HfZrTi2O8 [Pm] was studied in DFT-PBE (remark: doubtful), where its hole mass (harmonic mean over directions) equals 6.589 m_e. Zn2CdS2Se [P3m1, trigonal] (under biaxial strain of +1.2% in the (0001) plane) was studied in mBJ, where its hole mass (harmonic mean over directions) equals 0.559 m_e. ordered Sn0.2Ge0.4Si0.4 [Cm, monoclinic] was studied in DFT-PBEsol (remark: doubtful: the gap is so narrow that the bands may be inverted), where its hole mass (harmonic mean over directions) equals 0.085 m_e. PbSbS2Br [C2/m, monoclinic] (uniaxial strain ε = -1% along [100]) was studied in r²SCAN+rVV10 (remark: doubtful), where its hole mass (harmonic mean over directions) equals 0.739 m_e. rock-salt RbH (+1.5% biaxial strain parallel to (001), zero out-of-plane strain) was studied in DFT-PBE, where its hole mass (harmonic mean over directions) equals 0.998 m_e, its energy relative to the unstrained cell equals 1.010 meV/atom and its mean in-plane stress, positive in tension equals 0.401 GPa. Within DFT-PBEsol, Al2GaSb3 [Imm2, orthorhombic] (uniaxial [010] strain of +2.25%, laterally clamped) is found to have a hole mass (harmonic mean over directions) of 0.138 m_e, an energy relative to the unstrained cell of 4.233 meV/atom and a uniaxial stress, positive in tension of 2.080 GPa. cubic SrSnO3 [Pm-3m] (at 10 GPa) was studied in DFT-PBEsol (remark: doubtful), where its hole mass (harmonic mean over directions) equals 0.955 m_e. 15R-SiC [R3m] (+1.5% biaxial strain in the (0001) plane, other dimensions held) was studied in GFN1-xTB (tight binding), where its hole mass (harmonic mean over directions) equals 0.874 m_e, its energy relative to the unstrained cell equals 7.979 meV/atom and its mean in-plane stress, positive in tension equals 7.331 GPa. In the lab, SiC (6H, P63mc) shows a hole mass of 1 m_e (p-type, Hall measurements). KRbInNaCl6 [F-43m] was studied in DFT-r2SCAN (remark: doubtful), where its hole mass (harmonic mean over directions) equals 1.615 m_e. Within DFT-PBE, MoCaSr2O6 [Fm-3m, cubic] (remark: doubtful) is found to have a hole mass (harmonic mean over directions) of 1.616 m_e. InAlO3 [P63/mmc] (-0.75% biaxial strain in the (0001) plane) was studied in DFT-PBE, where its hole mass (harmonic mean over directions) equals 1.532 m_e. Within PBE+D3(BJ), Ga3InSe2S2 [P3m1, trigonal] is found to have a hole mass (harmonic mean over directions) of 0.295 m_e, a shear modulus (Hill average) of 18.64 GPa, a Young's modulus (Hill average) of 46.79 GPa, an elastic constant C11 of 90.54 GPa and an elastic constant C12 of 25.67 GPa.